Q: What does hybrid DFT (HSE06) give for a complex of oxygen-site nitrogen and an interstitial fluorine atom in monoclinic ZrO₂ (P2₁/c) (charge -1, spin 1/2, on the O site with 3 Zr at a mean 2.09 Å, about C1 symmetry, nucleus: O with 4 Zr at 2.13 to 2.33 Å, 2.67 Å from the atom with the most spin) (remark: this charge is never the stable one)?
A: The p-orbital spin population in the atom's PAW sphere is 0.018 electrons.

Q: What does hybrid DFT (HSE06) give for a complex of hafnium-site aluminum and an interstitial hydrogen atom in HfO₂ (Pca2₁) (charge +1, spin 1/2, about C1 symmetry, nucleus: O with 1 H at 0.98 Å, 1 Al at 1.94 Å and 2 Hf at 2.37 to 2.57 Å, 2.73 Å from the atom with the most spin) (remark: a lower, rearranged state exists; the electron may be partly the host's own)?
A: The p-orbital spin population in the atom's PAW sphere is 0.018 electrons.

Q: What does hybrid DFT (HSE06) give for Ga on Al's site next to La on Al's site in α-Al2O3 (R-3c) (charge -1, spin 1/2, about C1 symmetry, nucleus: O with 3 Al at 1.82 to 1.94 Å, 1 Ga at 2.13 Å and 1 La at 2.80 Å, 2.13 Å from the atom with the most spin) (remark: this charge is never the stable one)?
A: The p-orbital spin population in the atom's PAW sphere is 0.080 electrons.